DFT results

Compound  Space group  System  Method  Remark  Result
cinnabar mercury telluride(10-10) surface  -  film 15.1 angstroms in thickness  DFT (PBE)  -  average nearest-neighbour interatomic distance 2.743 angstrom; distance between the top and bottom atomic planes of the slab 14.53 angstrom; shortest interatomic contact 2.699 angstrom
Cu3Au-type PtNi3(111) surface  -  film 6.3 angstroms in thickness  DFT (PBE)  -  average nearest-neighbour interatomic distance 2.540 angstrom; distance between the top and bottom atomic planes of the slab 4.208 angstrom; shortest interatomic contact 2.523 angstrom
AgCrSeTe(11-20) surface  R3m  film 8.6 angstroms in thickness  DFT (PBEsol)  -  average nearest-neighbour interatomic distance 2.465 angstrom; distance between the top and bottom atomic planes of the slab 6.541 angstrom; shortest interatomic contact 2.385 angstrom
CoPtNi(110) surface  I4mm  film 9.3 angstroms in thickness  DFT (PBEsol)  -  average nearest-neighbour interatomic distance 2.429 angstrom; distance between the top and bottom atomic planes of the slab 7.498 angstrom; shortest interatomic contact 2.340 angstrom
MgZnO2(11-20) surface  P3m1  film 8.2 angstroms in thickness  DFT (PBEsol)  -  average nearest-neighbour interatomic distance 1.923 angstrom; distance between the top and bottom atomic planes of the slab 6.544 angstrom; shortest interatomic contact 1.865 angstrom
PdNiGeSi(010) surface  Pmn21  film 11.1 angstroms in thickness  DFT-LDA  -  average nearest-neighbour interatomic distance 2.336 angstrom; distance between the top and bottom atomic planes of the slab 10.23 angstrom; shortest interatomic contact 2.249 angstrom
MnP-type platinum silicide(100) surface  -  film 11.2 angstroms in thickness  DFT (PBEsol)  -  average nearest-neighbour interatomic distance 2.391 angstrom; distance between the top and bottom atomic planes of the slab 10.13 angstrom; shortest interatomic contact 2.348 angstrom
Sb2SeTe2  R-3m  two-dimensional (2D) nanosheet, 2-layer-thick film  PBE+D3(BJ)  -  average nearest-neighbour interatomic distance 2.950 angstrom; out-of-plane distance between the outermost atoms 17.23 angstrom; average interlayer spacing 10.15 angstrom
Fe3SSe2  P3m1  two-dimensional (2D) nanosheet, 1 layer thick  PBE+D3(BJ)  -  average nearest-neighbour interatomic distance 2.253 angstrom; out-of-plane distance between the outermost atoms 6.221 angstrom; cell length a 3.660 angstrom
Bi4Sb4SeS3Te8  -  two-dimensional (2D) nanosheet  DFT (PBEsol)  -  average nearest-neighbour interatomic distance 2.912 angstrom; out-of-plane distance between the outermost atoms 7.342 angstrom; cell length a 8.354 angstrom; Se–neighbour distance averaged over the 3 closest atoms 2.862 angstrom; S–neighbour distance averaged over the 3 closest atoms 2.744 angstrom
TiNb2CN2(010) surface  Imm2  film 6.5 angstroms in thickness  DFT (PBEsol)  -  average nearest-neighbour interatomic distance 2.096 angstrom; distance between the top and bottom atomic planes of the slab 4.559 angstrom; shortest interatomic contact 2.014 angstrom
sodium bismuthide (Na3Bi)  Fm-3m  (110) surface plane, film 10.7 angstroms in thickness  DFT (PBEsol)  -  average nearest-neighbour interatomic distance 3.184 angstrom; distance between the top and bottom atomic planes of the slab 8.721 angstrom; shortest interatomic contact 3.151 angstrom
TiTaC2  P4/mmm  (110) surface, 4.4 Å film  r2SCAN meta-GGA  -  average nearest-neighbour interatomic distance 2.137 angstrom; distance between the top and bottom atomic planes of the slab 2.268 angstrom; shortest interatomic contact 2.126 angstrom
lutetium tantalate (LuTaO4)  Pc  (010) surface plane, film 5.0 angstroms in thickness  DFT-LDA  -  average nearest-neighbour interatomic distance 1.935 angstrom; distance between the top and bottom atomic planes of the slab 4.284 angstrom; shortest interatomic contact 1.829 angstrom
LaGeSn  I-4m2  (100) surface, 4.3 Å film  DFT (PBE)  -  average nearest-neighbour interatomic distance 2.849 angstrom; distance between the top and bottom atomic planes of the slab 3.505 angstrom; shortest interatomic contact 2.730 angstrom
HfTiSi2  Pmn21  (100) surface, 3.7 Å film  DFT (PBEsol)  -  average nearest-neighbour interatomic distance 2.515 angstrom; distance between the top and bottom atomic planes of the slab 2.140 angstrom; shortest interatomic contact 2.419 angstrom
Pb4CdTe5(110) surface  I4/m  film 14.2 angstroms in thickness  r2SCAN meta-GGA  -  average nearest-neighbour interatomic distance 3.002 angstrom; distance between the top and bottom atomic planes of the slab 12.39 angstrom; shortest interatomic contact 2.845 angstrom
Ca2CuO3  -  (001) film, about 12 Å thick, with Sr for the outermost Ca  DFT (PBEsol)  -  average nearest-neighbour interatomic distance 2.083 angstrom; out-of-plane distance between the outermost atoms 10.02 angstrom; substituent–host nearest-neighbor distance in the film 2.490 angstrom
NbCrGe(10-10) surface  P-62m  film 5.8 angstroms in thickness  DFT (PBEsol)  doubtful  average nearest-neighbour interatomic distance 2.515 angstrom; distance between the top and bottom atomic planes of the slab 4.276 angstrom; shortest interatomic contact 2.356 angstrom
MgGeO3  C2/m  (100) surface, 5.3 Å film  DFT (PBEsol)  -  average nearest-neighbour interatomic distance 1.868 angstrom; distance between the top and bottom atomic planes of the slab 4.021 angstrom; shortest interatomic contact 1.770 angstrom
V2NbTa2C5(001) surface  Immm  film 15.3 angstroms in thickness  DFT (PBEsol)  -  average nearest-neighbour interatomic distance 2.131 angstrom; distance between the top and bottom atomic planes of the slab 13.74 angstrom; shortest interatomic contact 2.050 angstrom
NbSiC2(10-10) surface  P63mc  film 11.0 angstroms in thickness  DFT-LDA  -  average nearest-neighbour interatomic distance 1.897 angstrom; distance between the top and bottom atomic planes of the slab 10.47 angstrom; shortest interatomic contact 1.771 angstrom
SrAg2Hg  Cmcm  (001) surface, 15.1 Å film  DFT (PBE)  -  average nearest-neighbour interatomic distance 2.963 angstrom; distance between the top and bottom atomic planes of the slab 13.81 angstrom; shortest interatomic contact 2.763 angstrom
MnFe2  Cmmm  (010) surface, 8.0 Å film  DFT (PBE)  -  average nearest-neighbour interatomic distance 2.397 angstrom; distance between the top and bottom atomic planes of the slab 6.005 angstrom; shortest interatomic contact 2.305 angstrom
CdHgZn2Cl8  -  two-dimensional (2D) nanosheet  DFT (PBE)  -  average nearest-neighbour interatomic distance 2.529 angstrom; out-of-plane distance between the outermost atoms 2.858 angstrom; cell length a 7.529 angstrom; unit-cell edge length b 13.13 angstrom; Cd–neighbour distance averaged over the 6 closest atoms 2.659 angstrom; Hg–neighbour distance averaged over the 6 closest atoms 2.694 angstrom
zinc telluride (ZnTe)  P63mc  (10-10) surface plane, film 5.0 angstroms in thickness  DFT (PBEsol)  -  average nearest-neighbour interatomic distance 2.489 angstrom; distance between the top and bottom atomic planes of the slab 4.324 angstrom; shortest interatomic contact 2.380 angstrom
W2MoGeSi5(010) surface  Cm  film 4.6 angstroms in thickness  DFT (PBE)  -  average nearest-neighbour interatomic distance 2.550 angstrom; distance between the top and bottom atomic planes of the slab 3.260 angstrom; shortest interatomic contact 2.475 angstrom
zinc-blende gallium antimonide(110) surface  F-43m  film 11.0 angstroms in thickness  DFT (PBE)  -  average nearest-neighbour interatomic distance 2.678 angstrom; distance between the top and bottom atomic planes of the slab 9.314 angstrom; shortest interatomic contact 2.659 angstrom
B2 cobalt aluminide(110) surface  -  film 6.0 angstroms in thickness  DFT (PBE)  -  average nearest-neighbour interatomic distance 2.441 angstrom; distance between the top and bottom atomic planes of the slab 4.181 angstrom; shortest interatomic contact 2.410 angstrom
AlBNAs  R3m  (11-20) surface, 9.8 Å film  DFT (PBEsol)  -  average nearest-neighbour interatomic distance 1.739 angstrom; distance between the top and bottom atomic planes of the slab 8.871 angstrom; shortest interatomic contact 1.418 angstrom
PbCl2-type barium fluoride(010) surface  -  film 4.1 angstroms in thickness  DFT (PBE)  -  average nearest-neighbour interatomic distance 2.571 angstrom; distance between the top and bottom atomic planes of the slab 2.545 angstrom; shortest interatomic contact 2.569 angstrom
Zr2Ag  -  (001)-oriented slab, thickness of about 12 Å, with substitution of the outermost Zr by Ti  DFT (PBEsol)  -  average nearest-neighbour interatomic distance 2.852 angstrom; out-of-plane distance between the outermost atoms 9.258 angstrom; substituent–host nearest-neighbor distance in the film 2.760 angstrom